At the DFT (r2SCAN) level, ZnCd4Ca3O8 in C2/m shows a number of electrons in occupied 4d states per Cd atom of 10, a Cd 4d-band center vs. VBM (occupied states) of -6.64 eV, a number of electrons in occupied 3d states per Zn atom of 10, a Zn 3d-band center vs. VBM (occupied states) of -4.98 eV, a number of electrons in occupied 2p states per O atom of 5.3 and an O 2p-band center vs. VBM (occupied states) of -1.80 eV.
At the DFT (r2SCAN) level, Rh2YLa2 in P4/mbm shows a number of electrons in occupied 5d states per La atom of 2.1, a mean energy of the filled lanthanum 5d states measured from the Fermi level of -2.16 eV, a number of electrons in occupied 4f states per La atom of 0.2, a mean energy of the filled lanthanum 4f states measured from the Fermi level of -1.74 eV, a number of electrons in occupied 4d states per Y atom of 1.8 and a mean energy of the filled yttrium 4d states measured from the Fermi level of -1.83 eV.
At the r2SCAN+rVV10 level, Au3Cs8HBr4 in R-3m shows a number of electrons in occupied 5p states per Cs atom of 6.0, a Cs 5p-band center vs. VBM (occupied states) of -8.15 eV, a number of electrons in occupied 5d states per Au atom of 10, an Au 5d-band center vs. VBM (occupied states) of -1.98 eV, a number of electrons in occupied 1s states per H atom of 1.6 and a H 1s-band center vs. VBM (occupied states) of -0.05 eV.
At the DFT (r2SCAN) level, Ba5Bi5O13 in C2 shows a number of electrons in occupied 2p states per O atom of 5.1 and an O 2p-band center vs. VBM (occupied states) of -2.89 eV.
According to DFT (r2SCAN), In2Zn2LaCa2 in R-3m has a number of electrons in occupied 5s states per In atom of 1.4, a mean energy of the filled indium 5s states measured from the Fermi level of -5.79 eV, a number of electrons in occupied 5p states per In atom of 3.4 and a mean energy of the filled indium 5p states measured from the Fermi level of -1.77 eV.
At the DFT (r2SCAN) level, Mg5ScY6 in Immm shows a number of electrons in occupied 4d states per Y atom of 2.4, a mean energy of the filled yttrium 4d states measured from the Fermi level of -1.06 eV, a number of electrons in occupied 3d states per Sc atom of 1.7 and a mean energy of the filled scandium 3d states measured from the Fermi level of -0.91 eV.
According to DFT (r2SCAN), GaNi4La in Cmmm has a number of electrons in occupied 5d states per La atom of 2.5, a mean energy of the filled lanthanum 5d states measured from the Fermi level of -2.85 eV, a number of electrons in occupied 4f states per La atom of 0.2, a mean energy of the filled lanthanum 4f states measured from the Fermi level of -1.84 eV, a number of electrons in occupied 3d states per Ni atom of 8.9 and a mean energy of the filled nickel 3d states measured from the Fermi level of -1.80 eV.
According to DFT (r2SCAN), LiAc4PtO8 in Cmmm has a number of electrons in occupied 2p states per O atom of 4.7 and an O 2p-band center vs. VBM (occupied states) of -1.87 eV.
At the r2SCAN+U level, Mg3V4(PO4)6 in P-1 shows a number of electrons in occupied 3d states per V atom of 3.1, a V 3d-band center vs. VBM (occupied states) of -2.15 eV, a number of electrons in occupied 3p states per P atom of 1.0, a P 3p-band center vs. VBM (occupied states) of -6.63 eV, a number of electrons in occupied 2p states per O atom of 5.1 and an O 2p-band center vs. VBM (occupied states) of -4.37 eV.
According to DFT (r2SCAN), TlBi2GaO6 in R3 has a number of electrons in occupied 6s states per Tl atom of 0.8, a Tl 6s-band center vs. VBM (occupied states) of -5.80 eV, a number of electrons in occupied 6p states per Tl atom of 0.8, a Tl 6p-band center vs. VBM (occupied states) of -3.57 eV, a number of electrons in occupied 6s states per Bi atom of 1.7 and a Bi 6s-band center vs. VBM (occupied states) of -8.13 eV.
According to DFT (r2SCAN), Sn2Nb3TiB2 in P3m1 has a number of electrons in occupied 3d states per Ti atom of 2.8, a mean energy of the filled titanium 3d states measured from the Fermi level of -2.03 eV, a number of electrons in occupied 4d states per Nb atom of 4.2, a mean energy of the filled niobium 4d states measured from the Fermi level of -2.76 eV, a number of electrons in occupied 5s states per Sn atom of 1.4 and a mean energy of the filled tin 5s states measured from the Fermi level of -7.79 eV.
At the DFT (r2SCAN) level, RbLi3N4O12 in R32 shows a number of electrons in occupied 4p states per Rb atom of 6.0, a Rb 4p-band center vs. VBM (occupied states) of -8.58 eV, a number of electrons in occupied 2p states per N atom of 1.8, a N 2p-band center vs. VBM (occupied states) of -8.01 eV, a number of electrons in occupied 2p states per O atom of 4.5 and an O 2p-band center vs. VBM (occupied states) of -3.38 eV.
According to DFT (r2SCAN), In2Au15Y2 in R-3m has a number of electrons in occupied 5p states per In atom of 2.3 and a mean energy of the filled indium 5p states measured from the Fermi level of -3.78 eV.
At the DFT (r2SCAN) level, Cr2Mn3Ga in P4/mmm shows a number of electrons in occupied 4p states per Ga atom of 2.8 and a mean energy of the filled gallium 4p states measured from the Fermi level of -3.83 eV.
According to r2SCAN+rVV10, Bi2Ba4As in C2/m has a number of electrons in occupied 4s states per As atom of 1.8, an As 4s-band center vs. VBM (occupied states) of -9.61 eV, a number of electrons in occupied 4p states per As atom of 4.9 and an As 4p-band center vs. VBM (occupied states) of -1.70 eV.
According to DFT (r2SCAN), Ni4SrSb2 in R-3m has a number of electrons in occupied 3d states per Ni atom of 9.0, a mean energy of the filled nickel 3d states measured from the Fermi level of -1.77 eV, a number of electrons in occupied 5s states per Sb atom of 1.6, a mean energy of the filled antimony 5s states measured from the Fermi level of -10.30 eV, a number of electrons in occupied 5p states per Sb atom of 4.0 and a mean energy of the filled antimony 5p states measured from the Fermi level of -3.85 eV.
At the DFT (r2SCAN) level, CsTcF6 in R-3m shows a number of electrons in occupied 5p states per Cs atom of 6.0, a Cs 5p-band center vs. VBM (occupied states) of -5.83 eV, a number of electrons in occupied 4d states per Tc atom of 4.2, a Tc 4d-band center vs. VBM (occupied states) of -4.68 eV, a number of electrons in occupied 2p states per F atom of 5.5 and a F 2p-band center vs. VBM (occupied states) of -4.07 eV.
At the DFT (r2SCAN) level, PtMoNb6 in I4/mmm shows a number of electrons in occupied 4d states per Nb atom of 4.2, a mean energy of the filled niobium 4d states measured from the Fermi level of -2.10 eV, a number of electrons in occupied 4d states per Mo atom of 5.3, a mean energy of the filled molybdenum 4d states measured from the Fermi level of -2.10 eV, a number of electrons in occupied 5d states per Pt atom of 8.7 and a mean energy of the filled platinum 5d states measured from the Fermi level of -4.50 eV.
According to DFT (r2SCAN), OsCe3 in Pnma has a number of electrons in occupied 5d states per Ce atom of 2.3, a mean energy of the filled cerium 5d states measured from the Fermi level of -1.72 eV, a number of electrons in occupied 4f states per Ce atom of 1.1, a mean energy of the filled cerium 4f states measured from the Fermi level of -0.53 eV, a number of electrons in occupied 5d states per Os atom of 6.9 and a mean energy of the filled osmium 5d states measured from the Fermi level of -2.42 eV.
At the DFT (r2SCAN) level, PdZrGe in Pnma shows a number of electrons in occupied 4d states per Zr atom of 3.0, a mean energy of the filled zirconium 4d states measured from the Fermi level of -2.36 eV, a number of electrons in occupied 4d states per Pd atom of 9.2, a mean energy of the filled palladium 4d states measured from the Fermi level of -3.78 eV, a number of electrons in occupied 4s states per Ge atom of 1.3 and a mean energy of the filled germanium 4s states measured from the Fermi level of -9.38 eV.
At the DFT (r2SCAN) level, PtRbAtO6 in P312 shows a number of electrons in occupied 2p states per O atom of 4.8 and an O 2p-band center vs. VBM (occupied states) of -2.82 eV.
At the DFT (r2SCAN) level, VAgCaO4 in P2_1/m shows a number of electrons in occupied 4d states per Ag atom of 9.8, an Ag 4d-band center vs. VBM (occupied states) of -1.69 eV, a number of electrons in occupied 3d states per V atom of 3.0, a V 3d-band center vs. VBM (occupied states) of -3.78 eV, a number of electrons in occupied 2p states per O atom of 5.0 and an O 2p-band center vs. VBM (occupied states) of -2.80 eV.
According to r2SCAN+rVV10, SnRbCs2Sb2 in Ibam has a number of electrons in occupied 5p states per Cs atom of 6.0, a mean energy of the filled cesium 5p states measured from the Fermi level of -10.45 eV, a number of electrons in occupied 4p states per Rb atom of 6.0, a mean energy of the filled rubidium 4p states measured from the Fermi level of -12.95 eV, a number of electrons in occupied 5s states per Sn atom of 1.7 and a mean energy of the filled tin 5s states measured from the Fermi level of -7.16 eV.
According to r2SCAN+rVV10, ThLiKBr6 in P-31c has a number of electrons in occupied 3p states per K atom of 6.0, a K 3p-band center vs. VBM (occupied states) of -11.45 eV, a number of electrons in occupied 6d states per Th atom of 2.1, a number of electrons in occupied 5f states per Th atom of 0.6, a Th 5f-band center vs. VBM (occupied states) of -0.57 eV and a number of electrons in occupied 4p states per Br atom of 5.5.